## InMnGaCl6 in P312, spins alternating (0001) planes
vdW-DF-C09 results
remark: doubtful: it includes the strain energy of another functional's geometry
E − EFM (FM-initialized reference): -1.79 meV per Mn atom

## B3Mn2 in Cmcm, NSP calculation
r²SCAN results
remark: doubtful: it includes the strain energy of another functional's geometry
E − EFM (FM-initialized reference): 551.8 meV per Mn atom

## F6Mn2Pb in P-31m, NSP calculation
r²SCAN results
E − EFM (FM-initialized reference): 3493 meV per Mn atom